Task: estimate the SCAN result for Ni3Bi2Se2 in I213, #199.
Answer: DOS near EF (about ±0.4 eV) 0.318 states/eV per atom

Q: What does HSE06 give for a neutral native aluminum interstitial (Al_i) in Ba3AlSn2O9 in P-3m1, #164 (30-atom host supercell)?
A: The DOS near EF (about ±0.4 eV) is 0.043 states/eV per atom.

Q: What does r²SCAN+SOC give for neutral antisite tin on the indium sublattice (SnIn) (next to 1 In, 6 Ni and 2 Sn) in Ni2InSn in Pmm2, #25 (24-atom host supercell)?
A: The DOS near EF (about ±0.4 eV) is 0.492 states/eV per atom.

Task: estimate the r²SCAN+SOC result for neutral antisite tantalum on the yttrium sublattice (TaY) (site 2 of 2) in Y3TaPt12 in P4/mmm, #123 (32-atom host supercell).
Answer: DOS near EF (about ±0.4 eV) 0.332 states/eV per atom